First-principles data

| formula | symmetry | system | functional | remark | result |
|---|---|---|---|---|---|
| Pt₂Ag₃(101̄1) slab | R3̄m | 9.6 Å thick film | r2SCAN+SOC | - | density of states within about 0.2 eV of the Fermi level 0.502 states/eV per atom |
| LaPtPdIn | P6̄m2 | - | SCAN+rVV10 | - | density of states within about 0.2 eV of the Fermi level 0.466 states/eV per atom |
| ZrSeTe | Cm | sheet, 2 layers | rVV10 | - | density of states within about 0.2 eV of the Fermi level 0.218 states/eV per atom |
| NbPtSi(010) slab | Pnma | 9.5 Å thick film | HSE06 | - | density of states within about 0.2 eV of the Fermi level 0.509 states/eV per atom |
| Ni₅Sn(100) slab | Cmmm | 7.3 Å thick film | HSE06 | doubtful: the run may have ended in a false, metastable or unconverged electronic or spin state | density of states within about 0.2 eV of the Fermi level 0.252 states/eV per atom; spin polarisation near the Fermi level -10.81 %; largest spin moment on one atom 0.932 μB |
| HfRhPtIn | I-4m2 | (100) surface, 6.3 Å film | HSEsol+SOC | - | density of states within about 0.2 eV of the Fermi level 0.624 states/eV per atom |
| Pd2Ni | I4/mmm | (100) surface, 5.4 Å film | r²SCAN | - | density of states within about 0.2 eV of the Fermi level 0.781 states/eV per atom; spin polarisation near the Fermi level -59.86 %; largest spin moment on one atom 1.200 μB |
| Ta₈Pd | I4/mmm | - | HISS | - | density of states within about 0.2 eV of the Fermi level 0.578 states/eV per atom |
| TiTaNi2Si2 | Amm2 | (010) surface, 7.9 Å film | MVS | - | density of states within about 0.2 eV of the Fermi level 0.638 states/eV per atom |
| InGeTe₃ | P2₁/m | - | HSE06 | - | density of states within about 0.2 eV of the Fermi level 0.263 states/eV per atom |
| Hf₂VTe₆ | C2/m | - | r²SCAN | - | density of states within about 0.2 eV of the Fermi level 0.353 states/eV per atom; spin polarisation near the Fermi level 46.44 %; largest spin moment on one atom 1.927 μB |
| Au₃Ge₂(010) slab | P1̄ | 5.3 Å thick film | r²SCAN | - | density of states within about 0.2 eV of the Fermi level 0.355 states/eV per atom |
| Pd₃In(0001) slab | P6₃/mmc | 6.8 Å thick film | r²SCAN | doubtful | density of states within about 0.2 eV of the Fermi level 0.711 states/eV per atom |
| NbMoGe₄(110) slab | C2/m | 9.3 Å thick film | HSE06 | - | density of states within about 0.2 eV of the Fermi level 0.429 states/eV per atom |
| HfNbAg | - | slab model of the (100) surface, around 8 angstroms thick, outermost silver swapped out for gold | r²SCAN | - | density of states within about 0.2 eV of the Fermi level 0.759 states/eV per atom |
| TiV₂(101̄0) slab | P6₃/mmc | 13.0 Å thick film | HSE06 | - | density of states within about 0.2 eV of the Fermi level 1.124 states/eV per atom |